{"compound": "YPSe₃S(011) surface", "space_group": "P-1", "system": "terminated by Se (out of YSe) over Se, P, Y (out of YSe) and S, from the bulk band edges", "method": "r2SCAN+rVV10", "electron affinity [eV]": 4.58}
{"compound": "Sr₆ZrO₈(100) surface", "space_group": "Fm-3m", "system": "terminated by O over Sr₄O₂, from the bulk band edges", "method": "r2SCAN meta-GGA", "electron affinity [eV]": -0.10}
{"compound": "Ta₂VF₁₂(011) surface", "space_group": "P-1", "system": "terminated by F over F and F, from the bulk band edges", "method": "r2SCAN+U+rVV10", "electron affinity [eV]": 4.16}
{"compound": "C₁₇H₉Cl₂NO₃Pb(10-1) surface", "space_group": "P-1", "system": "terminated by HCl (out of C₂OH₂Cl) over H (out of CH₂), CH (out of CH₂), C₂OH (out of C₂OH₂Cl) and C, from the bulk band edges", "method": "r2SCAN+rVV10", "electron affinity [eV]": 4.54}
{"compound": "ThPtSn", "space_group": "F-43m", "system": "(111) surface, ending in Sn over Pt, from the bulk band edges", "method": "HSE06 hybrid DFT", "electron affinity [eV]": 3.69}
{"compound": "ordered MgSe₀.₇₅S₀.₂₅(010) surface", "space_group": "Pmn2₁", "system": "terminated by Mg₂Se₂ over Mg₂SeS, from the bulk band edges", "method": "r2SCAN+rVV10", "electron affinity [eV]": 3.17}
{"compound": "Sr₄SnSe₅(110) surface", "space_group": "I4", "system": "terminated by a half-occupied layer of SnSe over SrSe, from the bulk band edges", "method": "r2SCAN+rVV10", "electron affinity [eV]": 2.64}
{"compound": "Cu₂CdSiSe₃S(11-2) surface", "space_group": "Cm", "system": "terminated by Se over Si, from the bulk band edges", "method": "HSE06 hybrid DFT", "electron affinity [eV]": 4.03}
{"compound": "Ba2LaSbO6", "space_group": "R-3", "system": "(10-11) surface, ending in half a plane of La over O, from the bulk band edges", "method": "r2SCAN meta-GGA", "electron affinity [eV]": -1.68}
{"compound": "Li₅NbO₅(001) surface", "space_group": "C2/m", "system": "terminated by a half-occupied layer of Li over Li and O, from the bulk band edges", "method": "HSE06 hybrid DFT", "electron affinity [eV]": 0.54}
{"compound": "ordered CdTe₀.₂S₀.₈(11-20) surface", "space_group": "R3m", "system": "terminated by Cd₅TeS₄ over Cd₅TeS₄, from the bulk band edges", "method": "r2SCAN+rVV10", "electron affinity [eV]": 4.87}
{"compound": "ordered Mg₀.₈Cd₀.₂S(001) surface", "space_group": "I-4m2", "system": "terminated by a half-occupied layer of Cd over S, from the bulk band edges", "method": "HSE06 hybrid DFT", "electron affinity [eV]": 2.84}
{"compound": "mazorite (Ba₃(PO₄)₂)", "system": "(01-12) facet, terminated by BaO over O, from the bulk band edges", "method": "HSE06 hybrid DFT", "electron affinity [eV]": -0.69}
{"compound": "pyrolusite (MnO₂)", "system": "(100) facet, terminated by O over Mn, from the bulk band edges", "method": "HSE06 hybrid DFT", "electron affinity [eV]": 6.90, "measured": "MnO2 (β, P42/mnm): electron affinity = 5.29 eV (pyrolytic, high vacuum after heat treatment)"}
{"compound": "MoO₃(10-1) surface", "space_group": "Pc", "system": "terminated by a half-occupied layer of O over O, from the bulk band edges", "method": "HSE06 hybrid DFT", "electron affinity [eV]": 5.65, "measured": "MoO3 (Pnma): electron affinity = 6.4 eV"}
{"compound": "rhombohedral Al₄C₃(10-11) surface", "space_group": "R-3m", "system": "terminated by Al over C, Al and C, from the bulk band edges", "method": "HSE06 hybrid DFT", "electron affinity [eV]": 2.53}
{"compound": "Ba4HfAs4", "space_group": "P42/nmc", "system": "(100) surface, ending in Ba (out of BaAs) over As (out of BaAs) and Ba2HfAs2, from the bulk band edges", "method": "r2SCAN+rVV10", "electron affinity [eV]": 1.92}
{"compound": "ordered CuGaTe₀.₅S₁.₅(11-1) surface", "space_group": "C2", "system": "terminated by CuGaTeS over Cu, from the bulk band edges", "method": "HSE06 hybrid DFT", "electron affinity [eV]": 3.82}
{"compound": "diamond cubic Si", "space_group": "Fd-3m", "system": "(110) surface, ending in Si over Si, from the bulk band edges", "method": "r2SCAN meta-GGA", "electron affinity [eV]": 4.51, "measured": "Si (diamond, Fd-3m): electron affinity = 4.01 eV (300 K)"}
{"compound": "MgS(100) surface", "space_group": "F-43m", "system": "terminated by a half-occupied layer of Mg over S, from the bulk band edges", "method": "HSE06 hybrid DFT", "electron affinity [eV]": 1.62}
{"compound": "ZnBeGe₂N₄(110) surface", "space_group": "I-4", "system": "terminated by N over BeGe, from the bulk band edges", "method": "HSE06 hybrid DFT", "electron affinity [eV]": 3.32}
{"compound": "LaCuMgFeO₆(010) surface", "space_group": "Pc", "system": "terminated by O over O and La, from the bulk band edges", "method": "HSE06 hybrid DFT", "electron affinity [eV]": 5.33}
{"compound": "Cu₂SiTe₃(021) surface", "space_group": "Cc", "system": "terminated by a half-occupied layer of Te over Cu, Te and Cu, from the bulk band edges", "method": "r2SCAN+rVV10", "electron affinity [eV]": 4.42}
{"compound": "YScO2S", "space_group": "P4mm", "system": "(100) surface, ending in half a plane of YO over ScOS, from the bulk band edges", "method": "HSE06 hybrid DFT", "electron affinity [eV]": 0.50}
{"compound": "trirutile-type MgTa₂O₆(110) surface", "system": "terminated by 2 O over O, from the bulk band edges", "method": "HSE06 hybrid DFT", "electron affinity [eV]": 4.18}
{"compound": "MgCr2S4", "space_group": "Fd-3m", "system": "(100) surface, ending in half a plane of Mg over 2 S, from the bulk band edges", "method": "HSE06 hybrid DFT", "electron affinity [eV]": 4.06}
{"compound": "Ba₂MgO₃(010) surface", "space_group": "C2/c", "system": "terminated by 2 Ba over 2 O, from the bulk band edges", "method": "HSE06 hybrid DFT", "electron affinity [eV]": -1.34}
{"compound": "Na₂TiCl₄(010) surface", "space_group": "Pbam", "system": "terminated by Cl over Ti, from the bulk band edges", "method": "HSE06 hybrid DFT", "electron affinity [eV]": 1.85}
{"compound": "KVP₂S₇(021) surface", "space_group": "C2", "system": "terminated by S over S and V, from the bulk band edges", "method": "r2SCAN meta-GGA", "electron affinity [eV]": 5.00}
{"compound": "ordered Sn₀.₂₅Ge₀.₇₅Te(110) surface", "space_group": "Pmn2₁", "system": "terminated by Te over Ge, from the bulk band edges", "method": "HSE06 hybrid DFT", "electron affinity [eV]": 3.77}
{"compound": "Ba3Lu4O9", "space_group": "R32", "system": "(01-12) surface, ending in BaO over O, from the bulk band edges", "method": "HSE06 hybrid DFT", "electron affinity [eV]": 0.18}
{"compound": "Fe(SeO3)F", "space_group": "P21/c", "system": "(100) surface, ending in O over FeO, from the bulk band edges", "method": "r2SCAN+U", "electron affinity [eV]": 5.00}